{"formula": "TaAu", "sg": "P4/nmm", "xc": "optB88-vdW", "frequency of the lowest Γ-point optical mode (negative values denote imaginary frequencies) [cm^-1]": 41.28}
{"formula": "Sr₃Ca₃PbS₈", "sg": "R3̄m", "xc": "GGA-PBEsol", "frequency of the lowest Γ-point optical mode (negative values denote imaginary frequencies) [cm^-1]": 66.76}
{"formula": "Al2SSe2", "sg": "Imm2", "xc": "GGA-PBEsol", "frequency of the lowest Γ-point optical mode (negative values denote imaginary frequencies) [cm^-1]": 84.84, "average ε_∞": 5.795, "average lattice thermal conductivity at 300 K [W/(m K)]": 9.545, "mean κ_lat of the monoisotopic crystal at T = 300 K [W/(m K)]": 9.884, "n_avg (long-wavelength limit, mean over directions)": 2.407}
{"formula": "AgAl₃P₂Se₂", "sg": "P4̄m2", "xc": "GGA-PBEsol", "frequency of the lowest Γ-point optical mode (negative values denote imaginary frequencies) [cm^-1]": 37.17}
{"formula": "CsLuO₂", "sg": "P6₃/mmc", "xc": "GGA-PBEsol", "frequency of the lowest Γ-point optical mode (negative values denote imaginary frequencies) [cm^-1]": 34.81, "average ε_∞": 4.363, "n_avg (long-wavelength limit, mean over directions)": 2.089, "optical birefringence (extraordinary minus ordinary)": -0.049}
{"formula": "Ni₂Sn", "sg": "Pmmn", "xc": "GGA-PBEsol", "frequency of the lowest Γ-point optical mode (negative values denote imaginary frequencies) [cm^-1]": 43.08}
{"formula": "Rb₂NaP", "sg": "P6₃/mmc", "case": "+0.75% equibiaxial strain in (0001)", "xc": "GGA-PBEsol", "frequency of the lowest Γ-point optical mode (negative values denote imaginary frequencies) [cm^-1]": 54.28}
{"formula": "LaCl₂I", "sg": "R3̄m", "xc": "rVV10", "frequency of the lowest Γ-point optical mode (negative values denote imaginary frequencies) [cm^-1]": 38.84}
{"formula": "ZnO", "sg": "R3m", "xc": "MACE-MPA-0 (machine-learned potential)", "frequency of the lowest Γ-point optical mode (negative values denote imaginary frequencies) [cm^-1]": 57.37}
{"formula": "Ba₃Sc₂Cu₂O₅S₂", "sg": "I4/mmm", "xc": "MACE-MPA-0 (machine-learned potential)", "frequency of the lowest Γ-point optical mode (negative values denote imaginary frequencies) [cm^-1]": 14.30}
{"formula": "1T-ZrTe₂", "sg": "P3̄m1", "case": "+1% strain applied along the [112̄0] axis", "xc": "DFT-LDA", "frequency of the lowest Γ-point optical mode (negative values denote imaginary frequencies) [cm^-1]": 103.8}
{"formula": "Sr3SSe2", "sg": "P-3m1", "xc": "HSE06 hybrid DFT", "frequency of the lowest Γ-point optical mode (negative values denote imaginary frequencies) [cm^-1]": 78.01}
{"formula": "CsNbCl₆", "sg": "R3̄", "xc": "PET-MAD-S 1.6 (machine-learned potential)", "frequency of the lowest Γ-point optical mode (negative values denote imaginary frequencies) [cm^-1]": 43.04}
{"formula": "Sc₂InN₃", "sg": "Immm", "case": "pressure: 15 GPa", "xc": "GGA-PBEsol", "frequency of the lowest Γ-point optical mode (negative values denote imaginary frequencies) [cm^-1]": 155.4, "average lattice thermal conductivity at 300 K [W/(m K)]": 23.80, "mean κ_lat of the monoisotopic crystal at T = 300 K [W/(m K)]": 23.83}
{"formula": "GeIBr2", "sg": "C2/m", "xc": "r2SCAN+D3(BJ)", "frequency of the lowest Γ-point optical mode (negative values denote imaginary frequencies) [cm^-1]": 19.18}
{"formula": "Sc2SeS", "sg": "P63/mmc", "xc": "HSE06 hybrid DFT", "frequency of the lowest Γ-point optical mode (negative values denote imaginary frequencies) [cm^-1]": 104.5}